Simulation summary

When CaCu5-type ThNi$_{5}$ is calculated with PBEsol, the ρ$_{calc}$ is 10.79 g/cm^3, the nearest-neighbor distance averaged over all atoms is 2.484 angstrom, the cell length a is 4.870 angstrom, the c is 3.935 angstrom and the mean first-shell distance at the Ni site is 2.424 angstrom. In experiments on it, a = 4.941, c = 4 Å (D2d).